Calculated properties

We ran VASP (PBEsol with hybrid band edges) on WSe2 with 30% WS2, doped with 10^20.7 cm⁻³ Ta, grown at 900 °C with anion share 0.7 and 10^−4 bar of hydrogen, annealed at 550 °C (remark: hydrogen from H2 or its compound with the anion, whichever gives it the lower chemical potential) and found that its log10 of the hole concentration in cm⁻³ is 20.70, its log10 dopant solubility [cm^-3] is 20.57 and its supersaturation Δμ is 0.0778 eV.

We ran r²SCAN on TmAl3S6 (I422, no. 97) and found that its formation enthalpy is -1.5 eV per atom.

We ran r²SCAN on the Li2Pd (10-10) surface (P6/mmm, no. 191) and found that its workfunction is 2.9 eV.

We ran r²SCAN on TbAsS (Pnma) (remark: 4f moments left out) and found that its magnetization M is 0.0 μB per atom.